When AsTeSe$_{2}$ [P1, No. 1] is calculated with DFT-HSE06, the theoretical band gap is 1.33 eV.
When ScO$_{2}$ [C2/m, No. 12] is calculated with DD-RSH-CAM, the theoretical band gap is 6.71 eV.
We ran DFT-HSE06 on ordered BePbAs$_{0.5}$P$_{1.5}$ [C2, No. 5] and found that its theoretical band gap is 0.55 eV.
We ran r2SCAN+rVV10 on rock-salt CaO [Fm$\bar{3}$m, No. 225] and found that its theoretical band gap is 4.16 eV. Experiment gives CaO (Fm-3m) a band gap of 7.0 eV (NaCl type, approximate value).